At the r²SCAN level, a neutral Ru monovacancy (V_Ru) (next to 8 Al) in RuCoAl2 (Pmm2) (24-atom host supercell) shows a mean radial displacement of the defect's first coordination shell (positive outward) of -0.028 Å and a largest displacement magnitude among host-lattice atoms of 0.052 Å.

At the PBEsol level, a neutral O monovacancy (V_O) (site 6 of 6) in CuGaSn3O8 (Cm) (26-atom host supercell) shows a mean radial displacement of the defect's first coordination shell (positive outward) of 0.025 Å and a largest displacement magnitude among host-lattice atoms of 0.323 Å.

At the r²SCAN level, a neutral Si monovacancy (V_Si) in ordered Fe3Ge0.5Si0.5 (P4/mmm) (32-atom host supercell) shows a mean radial displacement of the defect's first coordination shell (positive outward) of -0.028 Å and a largest displacement magnitude among host-lattice atoms of 0.055 Å.

At the HSE06 level, a neutral Ga-on-In antisite in InGaSe3 (Cc) (30-atom cell) shows a mean radial displacement of the defect's first coordination shell (positive outward) of -0.162 Å and a largest displacement magnitude among host-lattice atoms of 0.176 Å.

At the r²SCAN level, a neutral Mo-on-W antisite (site 3 of 3) in TaW6Mo (P4/mmm) (32-atom cell) shows a mean radial displacement of the defect's first coordination shell (positive outward) of -0.003 Å and a largest displacement magnitude among host-lattice atoms of 0.007 Å.

According to HSE06, a neutral Te monovacancy (V_Te) (site 6 of 8) in ordered Sn0.5Ge0.5Te (Cm) (48-atom host supercell) has a mean radial displacement of the defect's first coordination shell (positive outward) of -0.082 Å and a largest displacement magnitude among host-lattice atoms of 0.792 Å.

At the r²SCAN level, a neutral Mg monovacancy (V_Mg) (site 2 of 5) in Mg15Si (P-6m2) (48-atom host supercell) shows a mean radial displacement of the defect's first coordination shell (positive outward) of -0.036 Å and a largest displacement magnitude among host-lattice atoms of 0.119 Å.

According to r²SCAN, a neutral Li monovacancy (V_Li) in LiPtIn2 (Fm-3m) (32-atom host supercell) has a mean radial displacement of the defect's first coordination shell (positive outward) of -0.090 Å and a largest displacement magnitude among host-lattice atoms of 0.090 Å.

According to r²SCAN, a neutral Cu-on-Pd antisite (Cu_Pd) (site 3 of 3) in Pd5CuGa6 (C2/m) (36-atom host supercell) has a mean radial displacement of the defect's first coordination shell (positive outward) of -0.026 Å and a largest displacement magnitude among host-lattice atoms of 0.131 Å.

According to r²SCAN, a neutral vanadium monovacancy (v_V) in Zr3V2Ge3 (P6_3/mcm) (32-atom host supercell) has a mean radial displacement of the defect's first coordination shell (positive outward) of 0.023 Å and a largest displacement magnitude among host-lattice atoms of 0.026 Å.

At the r²SCAN level, a neutral Nb monovacancy (V_Nb) (site 3 of 6) in TaNb14Ir (Cmmm) (32-atom host supercell) shows a mean radial displacement of the defect's first coordination shell (positive outward) of -0.048 Å and a largest displacement magnitude among host-lattice atoms of 0.136 Å.

According to r²SCAN, a neutral Zn-on-Mg antisite (Zn_Mg) in MgHfCuZn (F-43m) (32-atom host supercell) has a mean radial displacement of the defect's first coordination shell (positive outward) of -0.034 Å and a largest displacement magnitude among host-lattice atoms of 0.035 Å.

At the r²SCAN level, a neutral Sn-on-Rh antisite (Sn_Rh) in RhPtPdSn (Pmmm) (32-atom host supercell) shows a mean radial displacement of the defect's first coordination shell (positive outward) of 0.025 Å and a largest displacement magnitude among host-lattice atoms of 0.182 Å.

According to PBEsol, a neutral Au vacancy (site 1 of 2) in Nb13Au3 (Pmmm) (32-atom cell) has a mean radial displacement of the defect's first coordination shell (positive outward) of -0.070 Å and a largest displacement magnitude among host-lattice atoms of 0.101 Å.

At the r²SCAN level, a neutral Ag-on-Al antisite (Ag_Al) (next to 4 Ag, 4 Al and 4 Mn) in Mn2AgAl3 (P4/mmm) (24-atom host supercell) shows a mean radial displacement of the defect's first coordination shell (positive outward) of 0.031 Å and a largest displacement magnitude among host-lattice atoms of 0.058 Å.

According to PBEsol, a neutral Co monovacancy (V_Co) (14-fold site) in PtCoGe (P3m1) (36-atom host supercell) (remark: doubtful) has a mean radial displacement of the defect's first coordination shell (positive outward) of -0.019 Å and a largest displacement magnitude among host-lattice atoms of 0.115 Å.

According to r²SCAN, a neutral Ta monovacancy (V_Ta) in Ta3W2Mo3 (R-3m) (32-atom host supercell) has a mean radial displacement of the defect's first coordination shell (positive outward) of -0.053 Å and a largest displacement magnitude among host-lattice atoms of 0.058 Å.

At the r²SCAN level, a neutral Y monovacancy (V_Y) (14-fold site) in Y5AgCu2 (I4/mcm) (32-atom host supercell) shows a mean radial displacement of the defect's first coordination shell (positive outward) of -0.067 Å and a largest displacement magnitude among host-lattice atoms of 0.254 Å.

At the r²SCAN level, a neutral Ag-on-Pd antisite (site 4 of 4) in Pt2Pd9Ag (P4/mmm) (24-atom cell) shows a mean radial displacement of the defect's first coordination shell (positive outward) of 0.011 Å and a largest displacement magnitude among host-lattice atoms of 0.028 Å.

At the PBEsol level, a neutral Br monovacancy (V_Br) in AcOBr (P4/nmm) (24-atom host supercell) shows a mean radial displacement of the defect's first coordination shell (positive outward) of -0.016 Å and a largest displacement magnitude among host-lattice atoms of 0.069 Å.

According to r²SCAN, a neutral Ga-on-As antisite (Ga_As) (site 4 of 4) in ordered Ga0.75Al0.25As (P2_1) (64-atom host supercell) has a mean radial displacement of the defect's first coordination shell (positive outward) of -0.061 Å and a largest displacement magnitude among host-lattice atoms of 0.292 Å.

According to r²SCAN, a neutral Si monovacancy (v_Si) in V5Ga2Si (Fmmm) (32-atom host supercell) has a mean radial displacement of the defect's first coordination shell (positive outward) of 0.002 Å and a largest displacement magnitude among host-lattice atoms of 0.078 Å.

At the r²SCAN level, a neutral P monovacancy (V_P) in In3GaP2As2 (Fmm2) (32-atom host supercell) shows a mean radial displacement of the defect's first coordination shell (positive outward) of -0.144 Å and a largest displacement magnitude among host-lattice atoms of 0.588 Å.

According to r²SCAN, a neutral Mo monovacancy (V_Mo) in TaMo2Si6 (C222) (36-atom host supercell) has a mean radial displacement of the defect's first coordination shell (positive outward) of -0.071 Å and a largest displacement magnitude among host-lattice atoms of 0.126 Å.

At the r²SCAN level, a neutral Pd monovacancy (V_Pd) (site 2 of 3) in Y4Pd3Ge (Pmm2) (32-atom host supercell) shows a mean radial displacement of the defect's first coordination shell (positive outward) of -0.003 Å and a largest displacement magnitude among host-lattice atoms of 0.113 Å.

At the r²SCAN level, a neutral Na vacancy (site 2 of 2) in Na2CdSnCl6 (R3) (40-atom cell) shows a mean radial displacement of the defect's first coordination shell (positive outward) of 0.109 Å and a largest displacement magnitude among host-lattice atoms of 0.200 Å.

According to r²SCAN, a neutral Cd monovacancy (V_Cd) in K6CdTe4 (P6_3mc) (44-atom host supercell) has a mean radial displacement of the defect's first coordination shell (positive outward) of -0.039 Å and a largest displacement magnitude among host-lattice atoms of 0.121 Å.

At the r²SCAN level, a neutral C-on-Si antisite in Sc2Mn2CSi2 (I4/mmm) (35-atom cell) shows a mean radial displacement of the defect's first coordination shell (positive outward) of -0.112 Å and a largest displacement magnitude among host-lattice atoms of 0.220 Å.

At the r²SCAN level, a neutral Ba monovacancy (V_Ba) in Ba2IrO4 (P4/mmm) (28-atom host supercell) (remark: not the ground state) shows a mean radial displacement of the defect's first coordination shell (positive outward) of 0.165 Å and a largest displacement magnitude among host-lattice atoms of 0.250 Å.

According to rVV10, a neutral Te-on-Pt antisite (site 3 of 4) in TiPt4Se8Te2 (P3m1) (45-atom cell) has a mean radial displacement of the defect's first coordination shell (positive outward) of 0.238 Å and a largest displacement magnitude among host-lattice atoms of 0.246 Å.

At the PBEsol level, a neutral Cs monovacancy (V_Cs) in CsHSe (P-1) (36-atom host supercell) shows a mean radial displacement of the defect's first coordination shell (positive outward) of -0.068 Å and a largest displacement magnitude among host-lattice atoms of 0.780 Å.

At the r²SCAN level, a neutral Ta-on-Ga antisite in TaRuCoGa (F-43m) (32-atom cell) shows a mean radial displacement of the defect's first coordination shell (positive outward) of -0.021 Å and a largest displacement magnitude among host-lattice atoms of 0.054 Å.